Within r²SCAN+rVV10, Er-doped tetragonal (P42/nmc) ZrO2 with Er on 6.25% of cation sites and compensating vacancies on 1.56% of O sites (epitaxially strained to the (001) plane of the polar phase at 0% biaxial strain, in its own lowest-energy orientation, single Zr30Er2O63 SQS) is found to have a V per cation of 34.10 Å³ and a (σ_xx + σ_yy)/2 with z along the plane normal, tensile positive of 2.1 GPa. Within r²SCAN+rVV10, a free-standing HfO2 slab (parent phase: monoclinic P21/c, orientation: (110), cation layers: 10) (clean slab) (remark: not checked against measurements; the k-mesh can miss a band edge) is found to have a mean IE of the two faces of 6.09 eV, an EA (average of both surfaces) of 1.77 eV and a calculated band gap (counting any surface states) of 4.31 eV.